With HSE06, we obtain for a neutral Fe-on-Co antisite in Ta-Fe-Co compound TaFeCo4 (#216) (24-atom cell, from the pure elements) (remark: doubtful: it includes the strain energy of another functional's geometry) a ΔEf of 0.1 eV.

Calculations on a neutral Ge-on-Cu antisite (8-fold site) in calcium copper aluminum germanide Ca2Cu3AlGe4 (#115) (30-atom cell, from the pure elements) with r²SCAN yield a ΔEf of 1.2 eV.

With GGA-PBEsol, we obtain for a neutral C vacancy (site 2 of 5) in Nb2Si3C5 (P3m1) (40-atom cell, from the pure elements) a ΔEf of 1.5 eV.

Calculations on the neutral Hf vacancy in hafnium titanium nickel silicide HfTiNi2Si2 (#31) (24-atom cell, from the pure elements) with r²SCAN yield a ΔEf of 4.1 eV.

With r²SCAN, we obtain for a neutral Pd vacancy (next to 12 Pd) in Pd7Cu (Fm-3m) (32-atom cell, Pd-rich) a ΔEf of 1.2 eV.

Calculations on a neutral Sc-on-Ti antisite in strontium scandium titanium oxide Sr4ScTi3O12 (#229) (40-atom cell, from the pure elements) with GGA-PBEsol yield a ΔEf of 2.2 eV.

With GGA-PBEsol, we obtain for the neutral Co vacancy (6-fold site) in cobalt nickel sulfide Co5NiS8 (#119) (28-atom cell, from the pure elements) a ΔEf of 2.6 eV.

Calculations on the neutral Si vacancy (site 2 of 3) in lanthanum gold silver silicide La2Au3AgSi4 (#115) (30-atom cell, from the pure elements) with r2SCAN+rVV10 yield a ΔEf of 0.1 eV.

Calculations on a neutral C-on-N antisite in C3N (#65) (32-atom cell, C-rich) with PET-OMat-S+D3(BJ) (machine-learned potential) yield a ΔEf of 3.3 eV.

Calculations on a neutral He interstitial in CuIn (I4/m) (24-atom cell, In-rich) with r²SCAN yield a ΔEf of 0.9 eV.

Calculations on the neutral S vacancy (next to 1 Pt and 2 Ti) in TiPtS2Se2 (#6) (24-atom cell, from the pure elements) with r2SCAN+rVV10 (remark: doubtful: the cells may differ in a second way, such as a distortion that only some of them made, so their differences needn't come from the stated change) yield a ΔEf of 1.7 eV.

With SevenNet-0 (machine-learned potential), we obtain for the neutral Fe vacancy (site 4 of 4) in Mn-Fe-Co compound MnFe9Co2 (#123) (24-atom cell, from the pure elements) a ΔEf of 1.5 eV.

With r²SCAN, we obtain for the neutral N vacancy (next to 4 Al) in GaAl3N2As2 (#6) (32-atom cell, from the pure elements) a ΔEf of 4.1 eV.

Calculations on the neutral Sc vacancy in Sc-Ni-In compound Sc2NiIn8 (#123) (33-atom cell, from the pure elements) with GGA-PBEsol yield a ΔEf of 1.6 eV.

With HSE06, we obtain for the neutral Ge vacancy in zirconium palladium germanide Zr2PdGe2 (#127) (30-atom cell, from the pure elements) (remark: doubtful: it includes the strain energy of another functional's geometry) a ΔEf of 2.6 eV.

Calculations on the neutral Cr vacancy in tungsten chromium bismuth oxide WCr2BiO8 (#65) (24-atom cell, from the pure elements) with GGA-PBEsol (remark: doubtful) yield a ΔEf of 4.5 eV.